DFT results

Within PBEsol, MgZrCo2 (space group Fm-3m) (remark: without LO-TO splitting) is found to have a highest Γ-point phonon frequency of 324 cm⁻¹.
Within HSE06, a neutral P vacancy (site 4 of 5) in In5GaP5Sb (space group Pmm2) (24-atom cell) (remark: doubtful) is found to have a net magnetic moment of the simulation cell (spin only) of 0.250 μB and a highest spin moment of any atom of 0.040 μB.